{"compound": "monoclinic thallium tantalum sulfide (TlTa2S4)", "space_group": "P21/m, No. 11", "system": "(001) slab", "method": "r2SCAN", "valence band maximum below the vacuum level [eV]": 3.14}
{"compound": "tetragonal BaW24Al4B24As2", "space_group": "P-42m, No. 111", "method": "r2SCAN", "E_compound − E_competing phases [meV per atom]": 43, "electronic DOS g(E_F) [per eV per atom]": 0.28}
{"compound": "trigonal nickel niobium fluoride (NiNb3F18)", "space_group": "P321, No. 150", "method": "r²SCAN+rVV10", "mean atomic volume [Å^3/atom]": 12.7}
{"compound": "AgAlTe2", "space_group": "I-42d", "system": "(110) surface, slab: large", "method": "the study of adsorption in HSE06 (starting from r²SCAN+rVV10's structures)", "CO adsorption energy (HSE06) [eV]": -0.40}
{"compound": "NiPd3Pt2", "space_group": "P4/mmm", "method": "r2SCAN", "magnetization M [μB/atom]": 0.46}
{"compound": "(10-13) hexagonal Hf-Ti-W compound Hf2TiW3 surface", "space_group": "P63/mmc, No. 194", "method": "r2SCAN", "surface formation energy [J/m2]": 2.68}
{"compound": "(10-14) trigonal Th2O2S surface", "space_group": "P-3m1, No. 164", "method": "PBEsol", "work function [eV]": 2.16}
{"compound": "K3CuTe2", "space_group": "R-3c", "system": "neutral Cu vacancy, Cu-rich", "method": "r²SCAN+rVV10", "formation enthalpy [eV]": 0.71}
{"compound": "monoclinic Cr3Sb5O16", "space_group": "C2/c, No. 15", "method": "r²SCAN+U", "shear modulus of elasticity [GPa]": 101, "elastic modulus [GPa]": 257}
{"compound": "tetragonal NaAlSi2C3", "space_group": "P42/mmc, No. 131", "method": "r2SCAN", "heat of formation [eV atom⁻¹]": -0.02}
{"compound": "RbThTi2O6", "space_group": "Pm-3m", "system": "(210) surface", "method": "r2SCAN", "remark": "perhaps lowered by a distortion", "surface formation energy [J/m2]": 1.00}
{"compound": "monoclinic Sc3CO2", "space_group": "C2/c, No. 15", "method": "PBEsol", "shear modulus of elasticity [GPa]": 137, "elastic modulus [GPa]": 330}
{"compound": "orthorhombic Cd4SeS3", "space_group": "Pmn21, No. 31", "method": "r²SCAN+rVV10", "bulk modulus [GPa]": 61}
{"compound": "BaZnSi", "space_group": "I41md", "method": "r2SCAN", "volumetric mass density [g/cc]": 4.81, "energy of cohesion [eV atom⁻¹]": 3.10, "electronic DOS g(E_F) [per eV per atom]": 0.127}
{"compound": "Li3Cu", "space_group": "Fm-3m", "method": "PBEsol", "shear modulus of elasticity [GPa]": 7, "elastic modulus [GPa]": 20}
{"compound": "(0001) trigonal PbAs2O6 surface", "space_group": "P-31m, No. 162", "method": "r2SCAN", "valence band maximum below the vacuum level [eV]": 5.63}